First-principles data

Task: estimate the HSE06 ΔSCF on r2SCAN+rVV10 geometries result for an N atom (in a molecule with no bond to the surface; bonded to 2 C and Si; accepting an H bond from O) of intact adsorbed SiMe3(NMe2) on amorphous SiO₂ surface at a coverage of 4.1 OH per nm² (coverage 0.69 per nm²) (remark: not checked against measurements; one small patch, and a learned potential made the glass; the surface is metastable, as it has a lower form).
Answer: core-level N 1s binding-energy shift (relative to N bonded to 2 C and Si in gaseous SiMe3(NMe2)) 0.78 eV